Computed values

According to r2SCAN, the Ta-O pair (Ta on Nb's site and interstitial O) in Nb in Im-3m (108-site supercell, 2.04 Å apart, sharing 4 host neighbours, O beside 5 Nb) has a shortest O-Nb distance of 2.06 Å.